Computed values

- Zn_4/1T-SnS2 (monolayer), lowest form found, unreacted with the surface: HSE06+D3(BJ)//r²SCAN+rVV10 (remark: the same calculation in r2SCAN+rVV10 missed its lab check; the flat form isn't level) mean adsorption energy per atom relative to free atoms (positive = exothermic) 0.84 eV, dissociation energy into adsorbed 2-atom and 2-atom clusters 0.17 eV
- Sb_3 on unpassivated Ge(100) p(2×2) (buckled-dimer reconstruction), lowest form found, unreacted with the surface: r²SCAN+rVV10 (remark: this method missed its lab check) mean adsorption energy per atom relative to free atoms (positive = exothermic) 3.04 eV